Formula, System, Theory, Remark, Base-10 logarithm of the unimolecular rate constant from the adsorbed state in s⁻¹ at 250 °C
amorphous SiO2 with 4.1 OH per nm², "reaction [C5H15N2Si]* + Ru(tmm)(CO)3 → [C5H15N2Si]Ru(tmm)(CO)2* + CO (Ru(tmm)(CO)3 = tricarbonyl(trimethylenemethane)ruthenium) at a full inhibitor layer of tris(dimethylamino)(methyl)silane (bound by SiMe(NMe2)3 + H* → SiC5H15N2* + C2H7N; 1.4 per nm²), 1.45 nm² cell, gas at 10 Pa", transition-state theory on optB88-vdW//r2SCAN+rVV10, not checked against measurements; an unconfirmed saddle; one patch of a glass that a learned potential made; the slab has a lower form; with estimated vibrations, -6.9